When a-SnO$_2$ with interstitial H (156-atom cell, configuration 3) is calculated with r2SCAN (remark: a learned potential made the glass; not checked against measurements), the mean energy over all O sites relative to the most stable form found, charge +1 is 0.97 eV and the root-mean-square deviation of the site energy from its mean over all O sites, q = +1 is 0.44 eV.
When an isolated Pd adatom on Cu(110) is calculated with PBEsol (remark: the same calculation in r2SCAN+rVV10 missed its lab check on metal adatoms), the E$_b$ of the adatom relative to the free atom (negative = bound) is -4.322 eV.